Computed values

Compound  Space group  Case  Theory  Remark  Result
alpha-alumina  -  Ru_Al defect, M_tot = 0 μ_B at q = -1, M_tot = 1 μ_B at q = -2  HSE06  one charge is never the lowest (negative U); such values missed their lab check  relaxation energy (charge -1, from the geometry of charge -2) 1.71 eV; Huang Rhys factor (charge -1, from the geometry of charge -2) 24; effective phonon energy (charge -1, along the -1/-2 configuration coordinate) 65 meV; effective phonon energy (charge -2, along the -1/-2 configuration coordinate) 58 meV; emission width at 0 K (hole capture at charge -2) 0.81 eV
monoclinic hafnium oxide  P2_1/c  B_Hf defect, M_tot = 1 μ_B at q = 0, M_tot = 0 μ_B at q = -1  DD-r2SCAN  it has rearranged away from the named sites; from an extrapolated curve; such values missed their lab check  relaxation energy (charge 0, from the geometry of charge -1) 1.26 eV; Huang Rhys factor (charge 0, from the geometry of charge -1) 37
wurtzite gallium nitride  P6_3mc  Sr_Ga defect, M_tot = 1 μ_B at q = 0, M_tot = 0 μ_B at q = -1  HISS  such values missed their lab check  relaxation energy (charge 0, from the geometry of charge -1) 0.72 eV; Huang Rhys factor (charge 0, from the geometry of charge -1) 21; effective phonon energy (charge 0, along the 0/-1 configuration coordinate) 29 meV; relaxation energy (charge -1, from the geometry of charge 0) 0.76 eV; Huang Rhys factor (charge -1, from the geometry of charge 0) 21; effective phonon energy (charge -1, along the 0/-1 configuration coordinate) 31 meV
diamond cubic silicon  -  Y_Si defect, M_tot = 0 μ_B at q = +1, M_tot = 1 μ_B at q = 0  HISS  from an extrapolated curve; such values missed their lab check  relaxation energy (charge +1, from the geometry of charge 0) 0.45 eV
4H-silicon carbide  P6_3mc  Ni_Si defect, hexagonal Si site, spin moment 3 μB in charge state -1 and 2 μB in charge state -2  HSE06  such values missed their lab check  relaxation energy (charge -1, from the geometry of charge -2) 0.30 eV; Huang Rhys factor (charge -1, from the geometry of charge -2) 4.1; effective phonon energy (charge -1, along the -1/-2 configuration coordinate) 63 meV; relaxation energy (charge -2, from the geometry of charge -1) 0.30 eV; Huang Rhys factor (charge -2, from the geometry of charge -1) 4.1; effective phonon energy (charge -2, along the -1/-2 configuration coordinate) 63 meV
zinc-blende SiGe  F-43m  C on Si's site next to a vacancy of Si, an ordered alloy, net spin 0 μB at charge 0 and 1 μB at charge -1  HISS  the same atoms are lower as another defect; the spin is unsure; such values missed their lab check  relaxation energy (charge 0, from the geometry of charge -1) 0.14 eV; Huang Rhys factor (charge 0, from the geometry of charge -1) 10; effective phonon energy (charge 0, along the 0/-1 configuration coordinate) 14 meV; relaxation energy (charge -1, from the geometry of charge 0) 0.15 eV; Huang Rhys factor (charge -1, from the geometry of charge 0) 10; effective phonon energy (charge -1, along the 0/-1 configuration coordinate) 15 meV
β-silicon nitride  P6_3/m  V_Si–V_N center, N site, CN = 3 (Si), d_avg = 1.73 Å, M = 3 μB (q = +2), 2 μB (q = +1)  r2SCAN  the same atoms are lower as another defect; the spin is unsure; one charge would lose its carrier to a band; from an extrapolated curve; such values missed their lab check  relaxation energy (charge +2, from the geometry of charge +1) 0.53 eV; Huang Rhys factor (charge +2, from the geometry of charge +1) 8.2
C (carbon)  Fd-3m  Hg_C defect, M_tot = 3 μ_B at q = +1, M_tot = 2 μ_B at q = 0  HSE06  the spin is unsure; such values missed their lab check  relaxation energy (charge +1, from the geometry of charge 0) 0.14 eV; Huang Rhys factor (charge +1, from the geometry of charge 0) 3.8; effective phonon energy (charge +1, along the +1/0 configuration coordinate) 38 meV; relaxation energy (charge 0, from the geometry of charge +1) 0.14 eV; Huang Rhys factor (charge 0, from the geometry of charge +1) 3.7; effective phonon energy (charge 0, along the +1/0 configuration coordinate) 39 meV
β-gallium oxide  C2/m  C_O defect, at the O site with 3 Ga neighbors (average distance 1.87 Å), spin moment 0 μB in the +2 charge state and 1 μB in the +1 charge state, with the +2 charge state in a metastable structure  HISS  one charge is never the lowest (negative U); a lower electronic state was found; such values missed their lab check  relaxation energy (charge +2, from the geometry of charge +1) 1.61 eV; Huang Rhys factor (charge +2, from the geometry of charge +1) 44; effective phonon energy (charge +2, along the +2/+1 configuration coordinate) 32 meV; relaxation energy (charge +1, from the geometry of charge +2) 1.73 eV; Huang Rhys factor (charge +1, from the geometry of charge +2) 46; effective phonon energy (charge +1, along the +2/+1 configuration coordinate) 34 meV
quartz (silica)  P3_221  Au_i defect, M_tot = 0 μ_B at q = +1, M_tot = 1 μ_B at q = 0  HSE06  one charge is never the lowest (negative U); such values missed their lab check  relaxation energy (charge +1, from the geometry of charge 0) 1.74 eV; Huang Rhys factor (charge +1, from the geometry of charge 0) 83; effective phonon energy (charge +1, along the +1/0 configuration coordinate) 17 meV; relaxation energy (charge 0, from the geometry of charge +1) 1.96 eV; Huang Rhys factor (charge 0, from the geometry of charge +1) 110; effective phonon energy (charge 0, along the +1/0 configuration coordinate) 15 meV
InGaZnO4 (IGZO)  P2/m  V_O–V_O center, ordered cations, at the O sites with nearest neighbours 3 In + 1 Zn (d_avg = 2.12 Å) and 3 In + 1 Zn (d_avg = 2.12 Å), spin moment 1 μB in the +1 charge state and 0 μB in the 0 charge state, with the 0 state in a metastable geometry  HSE06  one charge is never the lowest (negative U); such values missed their lab check  relaxation energy (charge +1, from the geometry of charge 0) 1.14 eV; Huang Rhys factor (charge +1, from the geometry of charge 0) 63; effective phonon energy (charge +1, along the +1/0 configuration coordinate) 15 meV; effective phonon energy (charge 0, along the +1/0 configuration coordinate) 14 meV; emission width at 0 K (hole capture at charge 0) 0.39 eV
ordered Hf0.5Zr0.5O2  Pc  Pt_Hf defect, total magnetic moment 0 μB for q = -2 and 1 μB for q = -3, metastable configuration at q = -2  r2SCAN  it has rearranged away from the named sites; one charge is never the lowest (negative U); such values missed their lab check  relaxation energy (charge -2, from the geometry of charge -3) 1.62 eV; Huang Rhys factor (charge -2, from the geometry of charge -3) 40; effective phonon energy (charge -2, along the -2/-3 configuration coordinate) 37 meV; relaxation energy (charge -3, from the geometry of charge -2) 1.52 eV; Huang Rhys factor (charge -3, from the geometry of charge -2) 54; effective phonon energy (charge -3, along the -2/-3 configuration coordinate) 24 meV
bixbyite indium oxide  Ia-3  H_i–V_O center, total magnetic moment 1 μB for q = +2 and 0 μB for q = +1, metastable configuration at q = +1  HSE06  one charge is never the lowest (negative U); the pair isn't bound at some charges; from an extrapolated curve; such values missed their lab check  relaxation energy (charge +1, from the geometry of charge +2) 0.40 eV; Huang Rhys factor (charge +1, from the geometry of charge +2) 16